Calculated properties

TaTlF6 (R-3, No. 148) by HSE → volume per atom 18.4 Å³ per atom
ZrCuNaS3 (Cmcm, No. 63) by HSE → magnetization M 0.00 μB per atom
SnCuSc (P63mc, No. 186) by GGA-PBE → shear modulus μ 55 GPa, E 136 GPa
cinnabar-type HgSe (P3121) by HSE → calculated VBM–CBM gap 1.77 eV; vs measured: HgSe (F-43m): band gap 0.0 eV (zero-gap material)
SnCuU (P63/mmc, No. 194) by GGA-PBE → volume per atom 20.2 Å³ per atom
Li5PS (P4/mmm) by the RPA on the volume (on PBEsol's orbitals) → RPA atomic volume 13.99 Å³ per atom
TiKF3 (Pnma, No. 62), transition: Néel by r2SCAN+U fit to orders, Monte Carlo → T_N from exchange constants fitted to spin-configuration energies 19 K
ordered K0.5Li0.5F (I-42d, No. 122) by r2SCAN0 → volume per atom 13.6 Å³ per atom
Fe2SrS4 (I422, No. 97) by r2SCAN linear response, mean field → mean-field Néel temperature T_N from linear-response theory 1851 K
lanthanum oxybromide (P4/nmm, No. 129) by HSEsol → magnetization M 0.00 μB per atom
SnCo2U (Fm-3m, No. 225) by r²SCAN → shear modulus μ 69.3 GPa, E 177 GPa
AlSO4F (Pna21, No. 33) by HSE → calculated smallest direct band-gap energy E_g,dir 8.49 eV, ρ 2.88 g/cm^3, formation energy with respect to competing phases 6 meV atom⁻¹
AuAgMg (P3m1, No. 156) by r²SCAN → magnetization M 0.00 μB per atom
TiZrSrO5 (Pmn21, No. 31) by r²SCAN → heat of formation -3.45 eV/atom
Ba8Co6Nb2O23 (P-3m1) by r2SCAN+U → calculated smallest direct band-gap energy E_g,dir 1.21 eV
nickel carbodiimide (P63/mmc, No. 194) by HSE → calculated VBM–CBM gap 3.32 eV
ZrMgLa2O6 (R-3, No. 148) by r²SCAN → heat of formation -3.58 eV/atom
IrLiSe2 (P-3m1, No. 164) by HSE06 with spin-orbit coupling → calculated VBM–CBM gap 1.68 eV
InNi2Dy4Ge4 (C2/m, No. 12) by r²SCAN (remark: 4f moments left out) → magnetization M 0.00 μB per atom
Ga2Ni3Sr (P6/mmm, No. 191) by r²SCAN → volume per atom 15.6 Å³ per atom
LiRhSe2 (R3m) by GGA-PBEsol → heat of formation -0.70 eV/atom
CuGaGeTe4 (I-4) by HSE → calculated VBM–CBM gap 0.79 eV
barium iodide (Pnma, No. 62) by GGA-PBE → calculated smallest direct band-gap energy E_g,dir 4.11 eV
Pt4Eu3Ca (Pmm2, No. 25) by GGA-PBE → heat of formation -0.95 eV/atom